Zr2Pt2O (space group P4/mmm, no. 123) by HSE06 → DOS within ~0.2 eV of EF 0.481 states/eV per atom
Ni4MnY2Sb3 (space group P-4m2, no. 115) by PBEsol → DOS within ~0.2 eV of EF 0.624 states/eV per atom, spin polarization around the Fermi energy -0.76 %, GH 32.93 GPa, E_VRH 90.49 GPa, elastic constant C11 175.0 GPa, elastic constant C12 74.05 GPa
Ir2UGe2 (space group I4/mmm, no. 139), +3% biaxial strain in (001), no Poisson relaxation by PBEsol (remark: not the ground state) → DOS within ~0.2 eV of EF 1.971 states/eV per atom, spin polarization around the Fermi energy 75.30 %, largest on-site spin moment 2.158 μB, strain energy per atom 36.31 meV per atom, mean in-plane stress (negative in compression) 10.43 GPa
NiO2 (space group Fm-3m) by rev-vdW-DF2 → DOS within ~0.2 eV of EF 0.817 states/eV per atom, average Fermi velocity 2.499 10⁵ m/s, total energy with respect to the P-3m1 structure 426.1 meV per atom
Al3Ag3Ni (space group R3m, no. 160) by PBEsol → DOS within ~0.2 eV of EF 0.360 states/eV per atom
AuNiAg2 (space group P4/mmm, no. 123) by HISS+SOC (remark: doubtful: the average over energy may be far from the value at the Fermi level itself, and can even change the other way) → DOS within ~0.2 eV of EF 0.302 states/eV per atom
dinickel silicide (Ni2Si) (space group Fm-3m, no. 225), keeping the Pd2Si lattice by LDA → DOS within ~0.2 eV of EF 0.831 states/eV per atom, average Fermi velocity 4.004 10⁵ m/s, largest on-site spin moment 0.000 μB
ZnNaCs2F6 (space group Fm-3m, no. 225), (111) biaxial strain, ε = -0.5% by HSE03+SOC (remark: doubtful: the average over energy may be far from the value at the Fermi level itself, and can even change the other way) → DOS within ~0.2 eV of EF 0.871 states/eV per atom
rocksalt yttrium monoselenide (space group Fm-3m, no. 225) by v2-sregTM → DOS within ~0.2 eV of EF 0.505 states/eV per atom, average Fermi velocity 8.305 10⁵ m/s
InFeSi2 (space group Cmcm, no. 63) by r2SCAN → DOS within ~0.2 eV of EF 0.395 states/eV per atom
V2MoS6 (space group P-6m2) by rev-vdW-DF2 → DOS within ~0.2 eV of EF 0.422 states/eV per atom, spin polarization around the Fermi energy -33.77 %, largest on-site spin moment 0.664 μB
Y2Pd4In3 (space group P-3m1) by AM05 → DOS within ~0.2 eV of EF 0.459 states/eV per atom
In2Ir2Rh4BC (space group I4/mmm, no. 139) by PBEsol → DOS within ~0.2 eV of EF 0.508 states/eV per atom, GH 92.43 GPa, E_VRH 246.0 GPa, elastic constant C11 334.4 GPa, elastic constant C12 217.7 GPa, elastic constant C13 153.8 GPa
Al2B3As3Sb2 (space group Imm2, no. 44), uniaxially strained by +3% along [010], zero transverse strain by PBEsol → DOS within ~0.2 eV of EF 0.228 states/eV per atom, strain energy per atom 6.972 meV per atom, stress along the uniaxial loading direction (positive for tension) 3.847 GPa
GaZr6P2 (space group P-62m, no. 189) by BEEF-vdW (remark: doubtful: the average over energy may be far from the value at the Fermi level itself, and can even change the other way) → DOS within ~0.2 eV of EF 0.383 states/eV per atom
Rh2W (space group I4/mmm, no. 139) by r2SCAN → DOS within ~0.2 eV of EF 0.656 states/eV per atom, average Fermi velocity 5.983 10⁵ m/s, GH 137.4 GPa, E_VRH 354.4 GPa, elastic constant C11 524.5 GPa, elastic constant C12 134.6 GPa
RhV (space group Cmmm, no. 65) by PBEsol+SOC → DOS within ~0.2 eV of EF 0.806 states/eV per atom, average Fermi velocity 2.606 10⁵ m/s
V5Mn4Cu (space group P4/mmm) by r2SCAN → DOS within ~0.2 eV of EF 0.508 states/eV per atom
AlZr3C (space group Pm-3m, no. 221) by N12 → DOS within ~0.2 eV of EF 0.420 states/eV per atom
Al5Mo (space group R32, no. 155) by LAK → DOS within ~0.2 eV of EF 0.252 states/eV per atom
ZrHf2S4Te2 (space group P3m1, no. 156) by HSE06+D3(BJ) → DOS within ~0.2 eV of EF 0.124 states/eV per atom
PtCo4Ti (space group F-43m, no. 216) by WC (remark: doubtful) → DOS within ~0.2 eV of EF 1.532 states/eV per atom, spin polarization around the Fermi energy -72.98 %, largest on-site spin moment 1.510 μB
NiRu7 (space group Fm-3m, no. 225) by WC (remark: doubtful) → DOS within ~0.2 eV of EF 0.974 states/eV per atom
Zr2BN (space group Cmcm) by MS1 → DOS within ~0.2 eV of EF 0.282 states/eV per atom
aluminium diboride (AlB2) (space group P6/mmm, no. 191), uniaxially strained by +2% along [1-100], zero transverse strain by r²SCAN+D3(BJ)-ATM → DOS within ~0.2 eV of EF 0.115 states/eV per atom, strain energy per atom 6.325 meV per atom, stress along the uniaxial loading direction (positive for tension) 11.68 GPa
Ni5Fe4 (space group I4/m, no. 87), external pressure of 15 GPa by PBEsol → DOS within ~0.2 eV of EF 1.056 states/eV per atom, spin polarization around the Fermi energy -35.64 %, largest on-site spin moment 2.440 μB
TiAg (space group Pm-3m) by r2SCAN → DOS within ~0.2 eV of EF 0.740 states/eV per atom, average Fermi velocity 3.711 10⁵ m/s, spin polarization around the Fermi energy 7.44 %, largest on-site spin moment 0.852 μB, total energy with respect to the P4/mmm structure -11.09 meV per atom
PdZr3Hf3Sb2 (space group P-62m, no. 189), (0001) biaxial strain, ε = +4.5% by LDA+SOC → DOS within ~0.2 eV of EF 0.619 states/eV per atom
PbMo3Nb3Ge (space group R3, no. 146) by HISS → DOS within ~0.2 eV of EF 0.318 states/eV per atom
BiPd6Zr (space group P4/mmm, no. 123) by WC → DOS within ~0.2 eV of EF 0.435 states/eV per atom
Al2ZnB6 (space group P6/mmm, no. 191) by PBEsol → DOS within ~0.2 eV of EF 0.104 states/eV per atom
ZnPd3Ca4 (space group Pmm2, no. 25), keeping the Ca4Cu3Zn lattice by r2SCAN → DOS within ~0.2 eV of EF 0.441 states/eV per atom